Computed values

HfZr₂SiO₈ [P2/m] / PBEsol / average electron effective mass 0.66 mₑ
Ga2Al2B3As7 [I-4m2], -2.4% uniaxial strain along [100] / PBEsol (remark: doubtful) / average electron effective mass 0.62 mₑ